Computed values

Compound; Case; Functional; Remark; Result
Cu (111), bare; "reaction Ir(MeCp)(chd) → C12H14Ir* + H* (by C-H scission; Ir(MeCp)(chd) = (1,3-cyclohexadiene)(methylcyclopentadienyl)iridium) at a full inhibitor layer of aniline (bound by aniline → C6H6N* + ½ H2; 5.4 per nm²), less one molecule per cell,, 1.48 nm² cell, gas at 10 Pa"; transition-state theory on optB88-vdW//r2SCAN+rVV10; "not checked against measurements; assumes that the H is carried off; with estimated vibrations"; "log10 of the net rate per site in s⁻¹, ignoring competing reactions (150 °C) -24.7; log10 of the net rate per site in s⁻¹, ignoring competing reactions (250 °C) -20.2; log10 of the net rate per site in s⁻¹, ignoring competing reactions (350 °C) -17.1"
(110)-oriented silicon terminated with one hydrogen per topmost surface atom; reaction Si-H* + Ge2H6 → Si-GeH3* + GeH4, 1.25 nm² cell, gas at 10 Pa; transition-state theory on rev-vdW-DF2//r2SCAN+rVV10; "this method missed its lab check on sticking probabilities; a lower path may exist; an upper limit; with estimated vibrations"; "log10 of the net rate per site in s⁻¹, ignoring competing reactions (150 °C) -23.4; log10 of the net rate per site in s⁻¹, ignoring competing reactions (250 °C) -18.8; log10 of the net rate per site in s⁻¹, ignoring competing reactions (350 °C) -15.6; log10 of the net rate per site in s⁻¹, ignoring competing reactions (450 °C) -13.3"
amorphous HfO2 surface bearing 6.7 OH groups per nm²; "reaction O-[C3H9Si]* + LaCp3 → O-La(C5H5)2* + [C3H9Si]C5H5 (LaCp3 = tris(cyclopentadienyl)lanthanum) at a full inhibitor layer of (dimethylamino)trimethylsilane (bound by SiMe3(NMe2) + H* → SiC3H9* + C2H7N; 2.5 per nm²), 1.19 nm² cell, gas at 10 Pa"; transition-state theory on optB88-vdW//r2SCAN+rVV10; "not checked against measurements; one patch of a glass that a learned potential made; with estimated vibrations"; "log10 of the net rate per site in s⁻¹, ignoring competing reactions (150 °C) -23.7; log10 of the net rate per site in s⁻¹, ignoring competing reactions (250 °C) -18.4; log10 of the net rate per site in s⁻¹, ignoring competing reactions (350 °C) -15.7"
Mo (110), bare; "reaction [C6H5N]H* + Ta(NtBu)(NMe2)3 → [C6H5N]Ta(NtBu)(NMe2)2* + HNMe2 (Ta(NtBu)(NMe2)3 = (tert-butylimido)tris(dimethylamido)tantalum) at a full inhibitor layer of aniline (bound by aniline → C6H6N* + ½ H2; 2.6 per nm²), 1.54 nm² cell, gas at 10 Pa"; transition-state theory on optB88-vdW//r2SCAN+rVV10; "not checked against measurements; with estimated vibrations"; "log10 of the net rate per site in s⁻¹, ignoring competing reactions (150 °C) -10.8; log10 of the net rate per site in s⁻¹, ignoring competing reactions (250 °C) -10.0; log10 of the net rate per site in s⁻¹, ignoring competing reactions (350 °C) -9.4"
clean (100)-oriented TiN surface; "reaction [CH3O3S]* + Mo(CO)6 → [CH3O3S]Mo(CO)5* + CO at a full inhibitor layer of methanesulfonic acid (bound by MeSO3H → CH3SO3* + ½ H2; 5.6 per nm²), less one molecule per cell,, 1.78 nm² cell, gas at 10 Pa"; transition-state theory on r2SCAN+rVV10; "not checked against measurements; with estimated vibrations"; "log10 of the net rate per site in s⁻¹, ignoring competing reactions (150 °C) -9.3; log10 of the net rate per site in s⁻¹, ignoring competing reactions (250 °C) -7.9; log10 of the net rate per site in s⁻¹, ignoring competing reactions (350 °C) -6.9"
bare Ru(0001); "reaction C3H7O* + H2 → iPrOH + H* at a full inhibitor layer of isopropanol (bound by iPrOH → C3H7O* + ½ H2; 3.8 per nm²), 1.57 nm² cell, gas at 10 Pa"; transition-state theory on optB88-vdW//r2SCAN+rVV10; "r2SCAN+rVV10 missed its lab check on layers' densities and losses; a lower path may exist; the adsorbed molecule has a nearly broken bond; the loss may only thin the layer"; "log10 of the net rate per site in s⁻¹, ignoring competing reactions (150 °C) -1.5; log10 of the net rate per site in s⁻¹, ignoring competing reactions (250 °C) -0.7; log10 of the net rate per site in s⁻¹, ignoring competing reactions (350 °C) -0.1; log10 of the net rate per site in s⁻¹, ignoring competing reactions (450 °C) 0.3"
W (110), bare; "reaction [C4H9S]* + W(CO)6 → [C4H9S]W(CO)5* + CO at a full inhibitor layer of butanethiol (bound by BuSH → C4H9S* + ½ H2; 6.1 per nm²), less one molecule per cell,, 1.48 nm² cell, gas at 10 Pa"; transition-state theory on rev-vdW-DF2//r2SCAN+rVV10; "not checked against measurements; from a constrained structure, not a true saddle; the reference layer relaxed to a lower form; the top may be a constrained point on the way into the layer; with estimated vibrations"; "log10 of the net rate per site in s⁻¹, ignoring competing reactions (150 °C) -23.7; log10 of the net rate per site in s⁻¹, ignoring competing reactions (250 °C) -19.9; log10 of the net rate per site in s⁻¹, ignoring competing reactions (350 °C) -17.2"
β-Si3N4(0001) with 6.0 OH and 6.0 NH per nm², carrying the product of O-H* + Ru(PhEt)(Et-chd) → O-Ru(PhEt)(Et-chd·H)*; reaction Ru(PhEt)(Et-chd·H)* + H2 → RuH(PhEt)(Et-chd·H)* + H* (with that H on an atom that held the fragment), 1.50 nm² cell, gas at 10 Pa; transition-state theory on optB88-vdW//r2SCAN+rVV10; "not checked against measurements; a by-product's leaving isn't counted; a lower path may exist; a product has no bond to the surface, and might desorb; other bonds change too; the product can fall back, so it assumes a further step that takes 1 s; the slab has a lower form; with estimated vibrations"; "log10 of the net rate per site in s⁻¹, ignoring competing reactions (150 °C) -7.0; log10 of the net rate per site in s⁻¹, ignoring competing reactions (250 °C) -5.4; log10 of the net rate per site in s⁻¹, ignoring competing reactions (350 °C) -6.1; log10 of the net rate per site in s⁻¹, ignoring competing reactions (450 °C) -6.9"
amorphous SiO2 with 4.1 OH per nm²; "reaction C7H5O2* + H* → PhCOOH at a full inhibitor layer of benzoic acid (bound by PhCOOH + OH* → C7H5O2* + H2O; 3.4 per nm²), 1.45 nm² cell"; transition-state theory on r2SCAN+rVV10; "this method missed its lab check on layers' densities and losses; an unconfirmed saddle; one patch of a glass that a learned potential made; the loss may only thin the layer; the slab has a lower form; with estimated vibrations"; "log10 of the net rate per site in s⁻¹, ignoring competing reactions (150 °C) -2.0; log10 of the net rate per site in s⁻¹, ignoring competing reactions (250 °C) 2.0; log10 of the net rate per site in s⁻¹, ignoring competing reactions (350 °C) 4.6; log10 of the net rate per site in s⁻¹, ignoring competing reactions (450 °C) 6.4"
amorphous Al2O3 with 7.2 OH per nm²; reaction O-H* + RuO4 → O-RuO3(OH)*, 1.11 nm² cell, gas at 10 Pa; transition-state theory on rev-vdW-DF2//r2SCAN+rVV10; "this method missed its lab check on sticking probabilities; includes a surface proton's move; one patch of a glass that a learned potential made; the product can fall back, so it assumes a further step that takes 1 s; the slab has a lower form"; "log10 of the net rate per site in s⁻¹, ignoring competing reactions (150 °C) -12.6; log10 of the net rate per site in s⁻¹, ignoring competing reactions (250 °C) -12.9; log10 of the net rate per site in s⁻¹, ignoring competing reactions (350 °C) -13.0; log10 of the net rate per site in s⁻¹, ignoring competing reactions (450 °C) -13.1"
wurtzite CoO(0001) with 5.7 bridging OH per nm² (a model of cobalt's native oxide); "reaction C4H9S* + H2 → BuSH + H* at a full inhibitor layer of butanethiol (bound by BuSH + OH* → C4H9S* + H2O; 5.7 per nm²), 1.40 nm² cell, gas at 10 Pa"; transition-state theory on HSE06-D3(BJ)//r2SCAN+rVV10; "r2SCAN+rVV10 missed its lab check on layers' densities and losses; a higher saddle may lie on the way; an unconfirmed saddle; the reference surface relaxed to a lower form; the surface rearranged as it relaxed"; "log10 of the net rate per site in s⁻¹, ignoring competing reactions (150 °C) -14.3; log10 of the net rate per site in s⁻¹, ignoring competing reactions (250 °C) -10.7; log10 of the net rate per site in s⁻¹, ignoring competing reactions (350 °C) -8.6; log10 of the net rate per site in s⁻¹, ignoring competing reactions (450 °C) -7.1"